HSE06 hybrid DFT gives the lead titanium oxide PbTiO3 in C2/m a mean distance from the Ti site to its 6 nearest neighbours of 1.976 Å.